First-principles data

InCuBaF7 (P21/c) by r2SCAN+U → shear modulus G 19 GPa, elastic modulus (E) 52 GPa
ZrHg3S2Cl6 (P21/c), wavelength: 266, thickness: 1000, diameter: 30, bias: 2, gap: HSE06, bands: hse06 by AMSET (on HSE06's bands) → electron mobility (μe) in the PD 3.2 cm²/Vs, hole drift mobility in the photodiode 0.9 cm²/Vs
ordered Mg0.75Cd0.25Te (P-43m), (1 1 0) surface plane by r2SCAN+rVV10 → surface energy σ 0.45 J/m2
X2-Sc2SiO5 (C2/c), (11-1) surface by r2SCAN+rVV10 → surface energy σ 1.37 J/m2
Ir5Ta (Cmmm) by Meep, on r2SCAN+rVV10 → dense L/S contrast of the mask 92.1 %, reticle-induced offset in best focus between two pitches 12.1 nm
KBiO3 (I4/mcm) by r2SCAN, with independent particles → film k at 248 nm 1.01, 248 nm refractive index (RI) of the film 2.17
K2FeO4 (Pnma) by r2SCAN+U (remark: the magnetic order is undecided) → net magnetization 0.00 μB/atom
Au6NaCs8 (R-3) by DFT-PBEsol → calculated band gap Eg 0.00 eV
palladium disulfide (C2/c), (1 0 -1) surface plane by DFT-r2SCAN → valence band maximum below the vacuum level 5.45 eV
Ga2SiS (I-42d) by DFT-HSE06 → net magnetization 0.00 μB/atom
Cs3AlO3 (P21/c) by Boltzmann equation in r2SCAN+rVV10 → proportion of κL due to wave-like phonon tunnelling at 300 K (Boltzmann equation, r2SCAN) 35.46 %, ratio of κL in the most conductive direction to that in the least conductive at 300 K (Boltzmann transport, r²SCAN) 1.37, lattice contribution to the thermal conductivity along the least conducting axis at 300 K, calculated by solving the BTE with the r²SCAN functional 0.51 W/(m K), r2SCAN BTE mode-averaged phonon linewidth normalized by frequency at 300 K 4.88 %, average lattice thermal conductivity at 300 K (r2SCAN+rVV10) 0.60 W/(m K)
NaSbI4 (C2/m) by strained cells' stresses (r2SCAN+rVV10) → longitudinal elastic modulus (AMSET input) 23 GPa
Bi2Sb2Te3Se3 (R3m) by Kwant, on bands from HSE06 with spin-orbit coupling → forward-bias peak tunneling current 6.5 log₁₀ of A/cm², zero-bias tunneling resistance -7.7 log₁₀ of Ω cm², tunnelling current density under 0.3 V reverse bias 7.38 log₁₀ of A/cm²
strontium cerate (Pnma) by DFT-r2SCAN → mass per unit volume 5.74 g cm⁻³, energy relative to competing phases 21 meV atom⁻¹, cohesive energy 6.29 eV per atom; vs observed: density = 5.854 g/cm³ (perovskite, from unit-cell volume)
Na2AgSb (Cmcm) by DFT-HSE06 → calculated band gap Eg 1.08 eV
Mo3Te3Se (R-3) by r2SCAN+rVV10 → atomic volume 24.8 Å^3/atom
Pa2CeO7 (Immm) by DFT-HSE06 → calculated band gap Eg 2.23 eV
BaP2 (P21/c) by Boltzmann equation in r2SCAN+rVV10 → proportion of κL due to wave-like phonon tunnelling at 300 K (Boltzmann equation, r2SCAN) 18.37 %, ratio of κL in the most conductive direction to that in the least conductive at 300 K (Boltzmann transport, r²SCAN) 1.11, lattice contribution to the thermal conductivity along the least conducting axis at 300 K, calculated by solving the BTE with the r²SCAN functional 0.76 W/(m K), r2SCAN BTE mode-averaged phonon linewidth normalized by frequency at 300 K 4.28 %, direction-averaged lattice contribution to the thermal conductivity at 300 K from Boltzmann transport theory at the r2SCAN level 0.80 W/(m K)
OsBaSi (P4/nmm), (0 0 1) surface plane by r2SCAN+rVV10 → work function φ 2.34 eV
FeMnY2O6 (P21/c), (2 1 -1) surface plane by DFT-r2SCAN → surface energy σ 1.22 J/m2
ordered Hf0.5Zr0.5O2 (P21/c) by DFT-r2SCAN → mass per unit volume 7.27 g cm⁻³, energy relative to competing phases 52 meV atom⁻¹, cohesive energy 7.62 eV per atom
Ni3O2(BO3) (Pbam) by r2SCAN+U → formation energy per atom -1.61 eV per atom
GeSe2 (I-42d) by a calculation of effective masses (r2SCAN on HSE06's structure, without spin-orbit coupling) → electron DOS mass 1.37 m0, hole DOS mass 0.89 m0, average hole effective mass 0.87 m0, minimum energy separation to the next conduction band for states near the CBM 0.00 eV, electron effective mass in the lightest direction 0.72 m0, m*e along the heaviest axis 1.10 m0
Ru2LaGe2 (I4/mmm), wavelength: 633, thickness: 10 by r2SCAN+rVV10 → lowest principal plasma energy 3.23 eV, ratio of the second-largest to the largest principal plasma energy 0.60, reflectivity at 633 nm 49 %, Q_LSP (−ε′/ε″) at 633 nm 0.00, CIELAB L* 73, CIE a* 4
Y3InN (Pm-3m) by DFT-r2SCAN → width of the transparency window above the lowest plasmon 0.36 eV, hyperbolic bandwidth 0.00 eV, chroma C* 4, CIELAB L* 77, CIE a* 4, CIE 1976 colour parameter b* 0.0
ordered AlSb0.25As0.75 (P-43m), (3 3 1) surface plane by r2SCAN+rVV10 → surface energy σ 1.09 J/m2
ZrSc3N3 (C2/m), (1 0 2) surface plane by DFT-r2SCAN → surface energy σ 1.45 J/m2
Ag2ZnGeTe4 (I-4), (110) surface by r2SCAN+rVV10 → surface energy σ 0.56 J/m2
Th2S3-type titanium(III) oxide by DFT-HSE06 → net magnetization 0.00 μB/atom
beta-Li2TiO3 (C2/c) by DFT-HSE06 → calculated band gap Eg 4.76 eV
Cu2GeTeS2 (Imm2) by DFT-HSE06 → formation energy per atom -0.35 eV per atom
perovskite LuGaO3 (Pnma), temperature: 300 by DFT-r2SCAN → r2SCAN-BTE phonon thermal conductivity at 300 K, maximised over all directions 6.75 W/(m K), direction-averaged phonon thermal conductivity of the isotopically pure crystal at 300 K from the Boltzmann transport equation with r2SCAN 6.43 W/(m K), four-phonon contribution to the total scattering rate of heat-carrying phonons at 300 K (BTE, r2SCAN) 8.7 %, phonon mean free path at 50% cumulative lattice thermal conductivity at 300 K (BTE, r2SCAN) 45.7 nm, lattice thermal conductivity along the a axis at 300 K from the Boltzmann transport equation with r2SCAN 6.75 W/(m K), lattice thermal cond. κ_latt ∥ b (T = 300 K, r2SCAN, Boltzmann eq.) 6.22 W/(m K)